Calculated properties

Q: What does DFT (PBEsol) give for a-Ru36Al54N10 (melted and then quenched) (remark: a learned potential made the glass)?
A: The minimum N–N nearest-neighbour separation is 2.63 angstrom, the shortest N–Ru distance is 1.92 angstrom, the shortest N–Al distance is 1.82 angstrom, the minimum Ru–Ru nearest-neighbour separation is 2.38 angstrom, the shortest Ru–Al distance is 2.33 angstrom and the minimum Al–Al nearest-neighbour separation is 2.40 angstrom.